{"compound": "H_i near the SiO2/Al0.25Ga0.75N interfaces (polar faces of Al0.25Ga0.75N)", "system": "3.6 Å from interface 2 into the amorphous SiO2 layer, N-polar Al0.25Ga0.75N(000-1) in contact with a-SiO2, +1 charge state bonded to 1 O, -1 charge state bonded to 1 Ga", "method": "HSE06", "remark": "one site in one model; includes a wider rearrangement of the stack; this method missed its lab check", "+1/-1 CTL relative to the Al0.25Ga0.75N VBM [eV]": 3.30, "E_CBM(Al0.25Ga0.75N) − ε(+1/-1) [eV]": 0.42, "trap energy ET − EV for the +1/-1 transition, with respect to the a-SiO2 valence band [eV]": 4.15, "trap depth below the conduction band of amorphous SiO2, +1/-1 transition [eV]": 3.32}